r2SCAN+D3(BJ) gives ordered HfS1.5Te0.5 (P3m1, #156) an electronic DOS in a window of about ±0.2 eV centered on the Fermi energy of 0.199 states/eV per atom, a shear modulus (VRH average) of 23.04 GPa, a Young's modulus E in the Hill approximation of 56.24 GPa, an elastic constant C11 of 120.8 GPa, an elastic constant C12 of 21.76 GPa and an elastic constant C13 of 8.81 GPa. r2SCAN+rVV10 gives ordered WVS0.5Te3.5 (P3m1, #156) (ε_biax = -2% in the (0001) plane) a relative change in the (0001) interplanar spacing of 0.949 %.